Simulation summary

crystal & symmetry & case & method & remark & defect formation enthalpy ΔH$_f$ [eV] \\
\hline
LiSc2RuO6 & P21/c & neutral O vacancy (site 2 of 3), 40-atom cell, from the pure elements & r²SCAN & not the ground state & 4.0 \\
CsMg2Zn2As3 & P-4m2 & neutral Cs interstitial, 32-atom cell, from the pure elements & HSE & doubtful: it includes the strain energy of another functional's geometry & 5.9 \\
Mn3PtN & P-4m2 & neutral Pt-on-Mn antisite (site 2 of 2), 40-atom cell, from the pure elements & N12 & doubtful: it includes the strain energy of another functional's geometry & 0.5 \\
Nb$_5$Pt$_4$Cu & P4/mmm & neutral Cu vacancy, 40-atom supercell, elemental reference states & MS-B86bl & doubtful: it includes the strain energy of another functional's geometry & 2.4 \\
Ti$_6$AuAs$_2$ & P31m & neutral C at an interstitial site, 27-atom supercell, elemental reference states & HSE & doubtful: it includes the strain energy of another functional's geometry & 0.7 \\
RuAgSn4 & Fmmm & neutral Ag-on-Sn antisite (site 1 of 2), 24-atom cell, from the pure elements & vdW-DF2 & doubtful: it includes the strain energy of another functional's geometry & -0.1 \\
Mg$_2$TiPd$_9$ & P4/mmm & neutral antisite Pd on the Mg sublattice, 48-atom supercell, elemental reference states & TM & doubtful: it includes the strain energy of another functional's geometry & 1.5 \\
Hf$_3$Zr$_2$C$_4$N & R$\bar{3}$m & neutral C vacancy (next to 6 Hf), 30-atom supercell, elemental reference states & PET-MAD-S 1.6 (machine-learned potential) & - & 1.6 \\